InAlSe3 in C2/m
functional: DFT (LDA)
theoretical band gap: 0.77 eV

tetragonal LaB2C2 in I4/mcm, cell parameters taken from YB2C2
functional: DFT-PBEsol
resistivity at 300 K: 10.6 μΩ cm

tetragonal AlTlSb2 in I-42d, cell parameters taken from AlTlBi2
functional: HSE03
theoretical band gap: 0.00 eV

rhombohedral CuGeAsTe in R3m
functional: PET-MAD-S 1.6 (machine-learned potential)
bulk modulus: 59 GPa